DFT results

MgPb3S4 [R-3m]
functional: DFT (PBEsol)
cell volume per atom: 23.6 A^3/atom

LaAgZn2 [Fm-3m], (110) surface, 12.1 Å film
functional: hybrid DFT (HSE06)
calculated Eg: 0.00 eV

InO6V3 [R3]
functional: DFT (PBEsol)
heat of formation: -2.11 eV/atom

Nb2TaTe8W [Imm2]
functional: DFT (r2SCAN)
mean density of states in a window of roughly ±0.4 eV centred on EF: 0.599 states/eV per atom